Computed values

Within the RPA on the bulk modulus (on r²SCAN's orbitals), LiY2TlO (P4/mmm, #123) is found to have a bulk modulus by the RPA of 82.5 GPa.
Cd2GeSiAs4 (I-4) was studied in the RPA on the bulk modulus (on r²SCAN's orbitals), where its bulk modulus by the RPA equals 66.3 GPa.
Within the RPA on the bulk modulus (on r²SCAN's orbitals), RaHfO3 (Pm-3m, #221) is found to have a bulk modulus by the RPA of 172.1 GPa.
Within the RPA on the bulk modulus (on r²SCAN's orbitals), YPt2In (P6_3/mmc, #194) is found to have a bulk modulus by the RPA of 132.9 GPa.
In3Te (R-3m, #166) was studied in the RPA on the bulk modulus (on r²SCAN's orbitals), where its bulk modulus by the RPA equals 38.7 GPa.
Within the RPA on the bulk modulus (on r²SCAN's orbitals), Al2SiTe (I-42d, #122) is found to have a bulk modulus by the RPA of 59.3 GPa.
Within the RPA on the bulk modulus (on r²SCAN's orbitals), Sc4SiS3 (I4/mmm, #139) is found to have a bulk modulus by the RPA of 98.7 GPa.
Ga2GeS (I-42d, #122) was studied in the RPA on the bulk modulus (on r²SCAN's orbitals), where its bulk modulus by the RPA equals 63 GPa.
Within the RPA on the bulk modulus (on r²SCAN's orbitals), Sc2CuSi2 (C2/m, #12) is found to have a bulk modulus by the RPA of 114 GPa.
Ruddlesden-Popper Sr2TiO4 (I4/mmm) was studied in the RPA on the bulk modulus (on r²SCAN's orbitals), where its bulk modulus by the RPA equals 140 GPa.
Within the RPA on the bulk modulus (on r²SCAN's orbitals), Ti5CO2N2 (C2/m, #12) is found to have a bulk modulus by the RPA of 250 GPa.
ScNi3Si2 (P6/mmm, #191) was studied in the RPA on the bulk modulus (on r²SCAN's orbitals), where its bulk modulus by the RPA equals 171 GPa.
Within the RPA on the bulk modulus (on r²SCAN's orbitals), LaCu (Pnma) is found to have a bulk modulus by the RPA of 55 GPa.
A15 Nb3Sn (Pm-3n) was studied in the RPA on the bulk modulus (on r²SCAN's orbitals), where its bulk modulus by the RPA equals 171 GPa. In the lab, Nb3Sn (Pm-3n) shows a bulk modulus of 165 GPa (A15, 35 K, adiabatic).
Within the RPA on the bulk modulus (on r²SCAN's orbitals), Ti2PdCu2 (Immm, #71) is found to have a bulk modulus by the RPA of 139 GPa.
La4Zn2O (I4/mmm, #139) was studied in the RPA on the bulk modulus (on r²SCAN's orbitals), where its bulk modulus by the RPA equals 61 GPa.